First-principles data

formula	space group	system	method	remark	result
kotulskite (palladium monotelluride)	-	uniaxially strained by +2.4% along [1-100], zero transverse strain	r2SCAN	-	DOS within ~0.2 eV of E_F 0.520 states/eV per atom; strain energy E_s 4.975 meV/atom; uniaxial stress (tension positive) 2.991 GPa
tetragonal vanadium germanide V3Ge	P4/mmm	-	WC	-	DOS within ~0.2 eV of E_F 1.014 states/eV per atom; mean Fermi velocity ⟨v_F⟩ 2.202 10⁵ m/s
Nb2TaMo3	P2/m	-	LDA	-	DOS within ~0.2 eV of E_F 0.653 states/eV per atom
hexagonal intermetallic CaNi3Zn2	P6/mmm	-	HSE06	-	DOS within ~0.2 eV of E_F 0.341 states/eV per atom
trigonal intermetallic Sc2PdAl6	P-3m1	-	PBEsol	-	DOS within ~0.2 eV of E_F 0.491 states/eV per atom; Voigt–Reuss–Hill shear modulus 36.68 GPa; Young's modulus (Voigt–Reuss–Hill average) 97.52 GPa; elastic modulus C11 167.2 GPa; elastic modulus C12 52.17 GPa; elastic modulus C13 74.03 GPa
Sc2S	P4/nmm	+0.75% biaxial strain in the (100) plane	PBEsol	-	DOS within ~0.2 eV of E_F 0.862 states/eV per atom; strain energy E_s 0.891 meV/atom; average in-plane stress (σ_xx + σ_yy)/2 (tensile > 0) 0.856 GPa
tetragonal GeNb2GaSb2	P-4m2	-	HSE06	-	DOS within ~0.2 eV of E_F 0.283 states/eV per atom; Voigt–Reuss–Hill shear modulus 103.2 GPa; Young's modulus (Voigt–Reuss–Hill average) 248.1 GPa; elastic modulus C11 236.3 GPa; elastic modulus C12 96.19 GPa; elastic modulus C13 74.36 GPa
tetragonal hafnium titanium nitride HfTiN	P4/nmm	-	OFR2	-	DOS within ~0.2 eV of E_F 0.484 states/eV per atom
tetragonal intermetallic TaAuNi2	I4/mmm	-	rMS-RPBEl	-	DOS within ~0.2 eV of E_F 0.985 states/eV per atom; mean Fermi velocity ⟨v_F⟩ 1.876 10⁵ m/s
Mg4Bi	P-3m1	-	HSE06	doubtful	DOS within ~0.2 eV of E_F 0.370 states/eV per atom
tetragonal intermetallic Rh3Cu	P4/mmm	-	HSE03	-	DOS within ~0.2 eV of E_F 0.740 states/eV per atom
cubic intermetallic Nb2MoAu	Fm-3m	-	MS2	-	DOS within ~0.2 eV of E_F 0.920 states/eV per atom; mean Fermi velocity ⟨v_F⟩ 3.487 10⁵ m/s
cubic magnesium indium nitride Mg6In2N	Fm-3m	-	PBEsol	doubtful	DOS within ~0.2 eV of E_F 0.379 states/eV per atom
cubic intermetallic ScPdCuZn	F-43m	-	PBEsol	-	DOS within ~0.2 eV of E_F 0.523 states/eV per atom; mean Fermi velocity ⟨v_F⟩ 6.054 10⁵ m/s; Voigt–Reuss–Hill shear modulus 29.95 GPa; Young's modulus (Voigt–Reuss–Hill average) 83.24 GPa; elastic modulus C11 144.1 GPa; elastic modulus C12 116.7 GPa
monoclinic Hf4CO	P2/m	-	PBEsol	-	DOS within ~0.2 eV of E_F 0.798 states/eV per atom; Voigt–Reuss–Hill shear modulus 87.73 GPa; Young's modulus (Voigt–Reuss–Hill average) 224.7 GPa; Poisson's ratio from the Hill-averaged bulk and shear moduli 0.281; polycrystalline longitudinal elastic wave velocity v_l 4.658 km/s; polycrystalline shear wave velocity 2.573 km/s
tetragonal intermetallic NbRh2Al3	P4/mmm	under biaxial strain of -2% in the (001) plane	OFR2	-	DOS within ~0.2 eV of E_F 0.403 states/eV per atom; strain energy E_s 10.91 meV/atom; average in-plane stress (σ_xx + σ_yy)/2 (tensile > 0) -5.618 GPa
tetragonal intermetallic BaLa3	P4/mmm	-	PBEsol	-	DOS within ~0.2 eV of E_F 1.332 states/eV per atom; mean Fermi velocity ⟨v_F⟩ 3.176 10⁵ m/s; Voigt–Reuss–Hill shear modulus 14.56 GPa; Young's modulus (Voigt–Reuss–Hill average) 35.33 GPa; elastic modulus C11 48.70 GPa; elastic modulus C12 0.00 GPa
orthorhombic intermetallic MnIr2	Cmmm	-	BEEF-vdW	-	DOS within ~0.2 eV of E_F 1.007 states/eV per atom; spin polarization around the Fermi energy 51.01 %; largest atomic spin magnetic moment 2.873 Bohr magnetons
tetragonal ordered W2.5Mo0.5Si	P-4m2	-	OFR2	-	DOS within ~0.2 eV of E_F 0.443 states/eV per atom
tetragonal intermetallic Ba2MgAl7	P-4m2	constrained to the Ba2ZnAl7 lattice	HSE06	doubtful	DOS within ~0.2 eV of E_F 0.223 states/eV per atom
hexagonal intermetallic YPdSn	P-62m	-	vdW-DF-cx	-	DOS within ~0.2 eV of E_F 0.378 states/eV per atom
rhombohedral tantalum titanium carbide Ta2Ti2C3	R3m	-	r2SCAN	-	DOS within ~0.2 eV of E_F 0.414 states/eV per atom
cubic intermetallic Mg2Y	Fd-3m	-	r2SCAN	-	DOS within ~0.2 eV of E_F 0.973 states/eV per atom; direction-averaged Drude plasma frequency 3.817 eV; ρ × λ (directional average) 13.02 10⁻¹⁶ Ω m²
tetragonal ruthenium palladium silicide Ru4PdSi5	P4/mmm	-	r2SCAN+SOC	-	DOS within ~0.2 eV of E_F 0.182 states/eV per atom